Calculated properties

compound  method  remark  transition level above valence band (0/-1) [eV]  transition level below conduction band (0/-1) [eV]  transition level relative to the vacuum level (0/-1) [eV]
potassium adatom on a free-standing trigonal-prismatic (2H) MoTe₂ monolayer  HSE06  the defect holds the carrier little better than the perfect sheet does; a charge is only barely stable; such values missed their lab check  1.56  0.01  -3.65